Calculated properties

formula, space group, system, functional, remark, "lowest principal value of the elastic dipole difference, saddle point minus orientation-averaged ground state (positive = expansive) [eV]", "ΔP_2 (ΔP_1 ≤ ΔP_2 ≤ ΔP_3), principal values of the saddle-point elastic dipole minus the orientation-averaged ground-state dipole, positive = expansive [eV]", "ΔP_max, largest principal elastic dipole of the transition state after subtracting the orientation-averaged ground-state dipole (positive for dilatation of the crystal) [eV]"
Au, -, "vacancy-assisted diffusion of substitutional indium on gold sites, path: the lowest for long-range travel", DFT (PBEsol), a rival form or path lies close; this method missed its lab check, 0.9, 1.5, 6.9
rock-salt ZrN, Fm-3m, "vacancy-assisted diffusion of substitutional fluorine on nitrogen sites, path: the lowest for long-range travel", RPBE, not checked against measurements, 3.9, 9.0, 16.8
anatase (TiO2), -, "interstitial sulfur diffusion, path: the lowest for long-range travel, charge +2", r2SCAN meta-GGA, not checked against measurements, -2.6, 3.2, 6.8
orthorhombic Si2N2O, Cmc2_1, "interstitial tungsten diffusion, path: the lowest for long-range travel along one line, charge +2", HSE06 hybrid DFT, a change of spin could lower the barrier; the supercell may bias an open shell's anisotropy; not checked against measurements, -2.5, 3.8, 7.5
cubic BN, F-43m, "interstitial silicon diffusion, path: the lowest for long-range travel, charge +2", r2SCAN meta-GGA, a rival form or path lies close; not checked against measurements, -17.0, -12.1, 17.4
alpha-quartz GeO2, P3121, "Al migration by the interstitial mechanism, path: the lowest for long-range travel, charge +1", r2SCAN meta-GGA, not checked against measurements, -11.4, -6.9, -4.4
rock-salt TaC, Fm-3m, "Cu migration by the vacancy mechanism, path: the lowest for long-range travel, on Ta's site, paired with a vacancy of Ta", r2SCAN meta-GGA, a rival form or path lies close; not checked against measurements, 5.1, 12.8, 27.5